{"compound": "ordered Cs2.5Rb0.5InBiAs(100)", "space_group": "No. 12", "method": "r²SCAN+rVV10", "ionization potential [eV]": 2.1}
{"compound": "orthorhombic InS", "space_group": "Pnnm", "method": "r²SCAN+rVV10", "orientation-averaged dn/dp [10⁻³ per GPa]": 89.83, "largest stress-optical coefficient [per TPa]": 41.09, "largest longitudinal-mode acousto-optic figure of merit [10⁻¹⁵ s³/kg]": 404.10, "maximum Brillouin figure of merit n⁷p²/(ρv) [10⁻⁹ m² s/kg]": 5103.3}
{"compound": "HgAg2SiO4", "space_group": "No. 42", "method": "Meep, on r²SCAN with the gap of HSE06", "wire grid polarizer contrast ratio at 365 nm [dB]": 2.8, "wire-grid transmission for the passed polarisation at 365 nm [%]": 87}
{"compound": "Hg3CdGa2S2Cl6", "space_group": "P-1", "system": "(-111) surface", "method": "DFT (r2SCAN)", "surface formation energy [J m-2]": 0.2}